First-principles data

MoRu2, (0001) film, about 13 Å thick, with Co for the outermost Ru
functional: HSE06
density of states within about 0.2 eV of the Fermi level: 0.474 states/eV per atom
spin polarisation near the Fermi level: -2.46 %
largest spin moment on one atom: 1.950 μB

pašavaite (Pd3Pb2Te2), neutral palladium vacancy (V_{Pd}) (9-fold site), 28 atoms/cell
functional: r2SCAN
density of states within about 0.4 eV of the Fermi level: 0.326 states/eV per atom

BaInTaO5 in C2/c, #15, (110) slab, 11.0-Å-thick slab
functional: HSE06
electron affinity: 2.03 eV

MgZn2S2Se in Cm, neutral S-on-Se antisite, 36-atom cell
functional: PBEsol
calculated widest gap near the Fermi level: 2.065 eV
calculated gap between filled and empty levels: 2.065 eV

CsAlCl4 in Pnma, #62, neutral aluminum vacancy (V_{Al}), 24 atoms/cell
functional: HSE06
net spin moment of the cell: 1 μB
largest spin moment on one atom: 0.443 μB

ZrPd2Cu in I4/mmm, #139, (100) slab, 7.9-Å-thick slab
functional: BEEF-vdW
density of states within about 0.2 eV of the Fermi level: 0.926 states/eV per atom

Heusler NbNi2Sn, indium-on-tin substitution (In_{Sn}), site fraction 1/8
functional: r2SCAN
remark: doubtful
substitution energy: -0.24 eV

LaSc2Al3 in P4/mmm, #123, (110) slab, 9.8-Å-thick slab
functional: HSE12s+SOC
calculated band gap: 0.00 eV

LaBiO4, (001)-cut slab, thickness ≈ 10 Å, indices referred to the ordered cell
functional: HSE06
electron affinity: 4.84 eV

LuAgTe2 in P-421m
functional: r²SCAN+D3(BJ)-ATM+SOC
remark: doubtful: it includes the strain energy of another functional's geometry
formation energy: -0.99 eV per atom

FeRh2S4 in I4_1/amd, #141, chlorine-on-sulfur substitution (Cl_{S}), site fraction 1/16
functional: PBEsol+DMFT
largest lasting moment of a d shell in the paramagnet: 1.598 μB
largest instantaneous moment of a d shell: 2.303 μB

La3Cu2Zn7 in C2/m, #12, (100) slab, 13.2-Å-thick slab
functional: HSE12s
work function: 3.13 eV